r2SCAN gives Ge substituting for Al (next to 3 P and 1 Sb) in In4Al2P3Sb3 in Cm (16.7% Ge) an a-axis lattice constant of 16.02 Å, a lattice parameter b of 4.281 Å, a lattice parameter c of 10.26 Å, a doped-site bond distance d_avg, averaged over the 4 nearest neighbours of 2.683 Å and an atomic volume change ΔΩ/Ω0 of 0.395 %.
PBE gives Zr_Hf in a sheet of hafnium nitride chloride (substitution level 1/8) an a-axis lattice constant of 3.593 Å, a separation of the outermost nuclei along the surface normal of 6.232 Å, a doped-site bond distance d_avg, averaged over the 4 nearest neighbours of 2.146 Å and a relative change in area per atom of 0.277 %.
PBE+D3(BJ) gives MoVSe4 in P-6m2 an a-axis lattice constant of 3.285 Å and a lattice parameter c of 12.50 Å.
PBE gives Ga_Si (next to 1 Pd, 3 Pt and 5 Ti) in Ti2PtPdSi2 in Pmn21 (substitution level 1/8) an a-axis lattice constant of 3.815 Å, a lattice parameter b of 6.359 Å, a lattice parameter c of 7.456 Å, a doped-site bond distance d_avg, averaged over the 9 nearest neighbours of 2.639 Å and an atomic volume change ΔΩ/Ω0 of 0.835 %.
PBEsol gives RbNaBeF4 in P63 an a-axis lattice constant of 5.406 Å, a lattice parameter c of 9.029 Å, a crystallographic density Dx of 2.812 g/cm³, an avg. NN distance rNN of 1.833 Å and an average distance from Rb to its 9 nearest neighbors of 2.978 Å.
PBE predicts that N_C in LiC in Immm (-1.5% biaxial strain in the (100) plane, 1/16 doping) has an a-axis lattice constant of 3.601 Å, a lattice parameter b of 4.757 Å, a lattice parameter c of 5.286 Å, an average distance from the impurity site to its closest neighbour of 1.215 Å and an atomic volume change ΔΩ/Ω0 of -1.173 %.
PBEsol gives FePd in R-3m an a-axis lattice constant of 2.680 Å, a lattice parameter c of 12.86 Å, a crystallographic density Dx of 10.11 g/cm³, an avg. NN distance rNN of 2.643 Å and a minimum distance between any two atoms of 2.643 Å.
rev-vdW-DF2 gives I_Se (next to 6 Bi) in GeBi2Se2Te2 in R3m (substitution level 1/8) an a-axis lattice constant of 4.272 Å, a lattice parameter c of 40.42 Å, a doped-site bond distance d_avg, averaged over the 6 nearest neighbours of 3.302 Å and an atomic volume change ΔΩ/Ω0 of 1.924 %.